DFT results

1. SrSn2Se5 (space group C2/c), no spin: r2SCAN meta-GGA calculated E_g 0.77 eV
2. Sr2ZnI6 (space group P-1): r2SCAN+rVV10 calculated smallest direct gap 3.52 eV
3. Ga2TiS5 (space group P3m1): r2SCAN+rVV10 net magnetic moment μ 0.00 μB per atom
4. MgGa2C2 (space group P3): r2SCAN meta-GGA mean atomic volume 14.8 Å³/atom
5. SrCa3Cr4O8 (space group P4/mmm), transition: Néel: HSE06 fit to orders molecular-field Néel point (HSE06 fit to ordered spin states) 1230 K, θ_CW (HSE06, fit to magnetic configurations) -1502 K, spin-wave bandwidth (HSE06, total-energy mapping) 152 meV, magnon velocity from HSE06 energy mapping 56.1 km s⁻¹
6. Ba2Fe3O6(O2) (space group I222): HSE06 hybrid DFT calculated smallest direct gap 2.54 eV, density 3.89 g/cm³, decomposition energy ΔE_d (compound minus competing phases) 47 meV per atom
7. AuBO2 (space group P21/c): r2SCAN meta-GGA density 7.61 g/cm³, decomposition energy ΔE_d (compound minus competing phases) 88 meV per atom, cohesive energy 5.36 eV/atom
8. MgTi3O4 (space group R3): r2SCAN+U mean atomic volume 11.3 Å³/atom